Computed values

Task: estimate the r²SCAN result for gallium on the tin site in MgCo₂Sn (space group P4/mmm) (1 in every 8 substituted) (remark: doubtful).
Answer: ΔE_sub -0.87 eV

Task: estimate the r²SCAN result for antimony on the magnesium site in Mg₂AgInS₄ (space group I4̄2m) (1 in every 10 substituted).
Answer: ΔE_sub 5.20 eV

Task: estimate the GGA-PBEsol result for cobalt on the nickel site in Pd₂Ni₂GeSi (space group P4mm) (1 in every 8 substituted).
Answer: ΔE_sub 0.14 eV

Q: What does BEEF-vdW give for phosphorus on the selenium site (site 2 of 3) in Pb₃SnSSe₃ (space group Pmm2) (1 in every 12 substituted) (remark: doubtful: the cells may differ in a second way, such as a distortion that only some of them made, so their differences needn't come from the stated change)?
A: The ΔE_sub is 1.55 eV.